Within hybrid DFT (HSE06), Li2AgAsI6 (R-3) is found to have a calculated energy gap of 2.5 eV.

SnZrO3 (Amm2) (+1% biaxial strain in the (010) plane, other dimensions held) was studied in DD-r²SCANH, where its calculated energy gap equals 3.4 eV.

Within HISS, LuOF (R-3m) is found to have a calculated energy gap of 7.8 eV.

Within optPBE-vdW, LiCa2AgCl6 (R3) (+2% biaxial strain parallel to (0001), zero out-of-plane strain) is found to have a calculated energy gap of 3.7 eV.

LuInCr2O8 (P-3m1) was studied in hybrid DFT (HSE06), where its calculated energy gap equals 2.3 eV.

Within DFT (r2SCAN), C20H20F6O4PS12 (P-1) is found to have a calculated energy gap of 0.0 eV.

Within r²SCAN+rVV10, SnGe6Se3Te4 (R3m) is found to have a calculated energy gap of 0.3 eV.

Within HSE12s, Ni5PdIn9 (P31m) is found to have a calculated energy gap of 0.0 eV.

Within GW (G0W0 from r²SCAN), PbF4 (C2/c) is found to have a calculated energy gap of 3.2 eV.

LuFeGe2 (Cmcm) ((001)-plane biaxial strain: -4.5%) was studied in r²SCAN+rVV10, where its calculated energy gap equals 0.0 eV.

Within hybrid DFT (HSE06), Zr2IrCo (R-3m) (in the Ti2IrCo lattice) is found to have a calculated energy gap of 0.0 eV.

Within DFT (PBEsol), TiMo2Ni (R-3m) is found to have a calculated energy gap of 0.0 eV.

Ag2FeCuP2O8 (P-4) (uniaxially strained by +3% along [001]) was studied in r²SCAN+rVV10, where its calculated energy gap equals 0.0 eV.

CsLiO8BrCl (R3m) was studied in evGW0@r²SCAN, where its calculated energy gap equals 7.5 eV.

CoAg2Cu (P4/mmm) was studied in DFT (r2SCAN), where its calculated energy gap equals 0.0 eV.

SiH4 (I-43m) was studied in RS-DDH, where its calculated energy gap equals 10.5 eV.

Sn3Si2 (R-3m) (at a pressure of 0.5 GPa) was studied in DFT (PBEsol), where its calculated energy gap equals 0.0 eV.

Within hybrid DFT (HSE06), Pt2In (P63/mmc) (in the Ni2In lattice) is found to have a calculated energy gap of 0.0 eV.

Within WC, AgCuBi2O2Se2 (P-4m2) is found to have a calculated energy gap of 0.2 eV.

Within GW (G0W0 from HSE06), Rb4NaLiB2P4 (Cm) is found to have a calculated energy gap of 3.2 eV.

BaTiP2 (R-3m) (in the BaHfP2 lattice) was studied in rev-vdW-DF2, where its calculated energy gap equals 0.0 eV.

MnGe3S4 (Pmmm) was studied in MS2 (remark: not the ground state), where its calculated energy gap equals 0.0 eV.

MnCo2Sn (Fm-3m) ((111)-plane biaxial strain: +1%) was studied in DFT (PBEsol), where its calculated energy gap equals 0.0 eV.

Within PBE0, GeI3 (R-3) (at a pressure of 2 GPa) is found to have a calculated energy gap of 3.2 eV.